crystal; system; theory; remark; lower limit of log10 of the uptake rate on TiN(100) over that on Si3N4 (150 °C); lower limit of log10 of the uptake rate on TiN(100) over that on Si3N4 (350 °C); upper limit of log10 of the uptake rate on TiN(100) over that on Si3N4 (150 °C); upper limit of log10 of the uptake rate on TiN(100) over that on Si3N4 (350 °C)
TiN(100) (bare) vs. a-Si₃N₄ (NH₂: 4.3 nm⁻², NH: 4.3 nm⁻²); "initial uptake of (2,4-dimethylpentadienyl)(ethylcyclopentadienyl)ruthenium after the inhibitor bis(dimethylamino)dimethylsilane (100 Pa; a layer with a one-molecule gap in each cell wherever it stays), precursor gas at 10 Pa"; transition-state theory on r²SCAN+rVV10 (no better than guessing on published processes); "this method missed its lab check on sticking probabilities; first steps on ideal surfaces, not a film's selectivity; one patch of a glass that a learned potential made; the limits are for a further step that takes 1 s or no time; the slab has a lower form; this approach missed its lab check on selectivity; uptake on Si3N4 may be too low; uptake on TiN(100) is rough"; -11.5; 3.8; -3.8; 7.6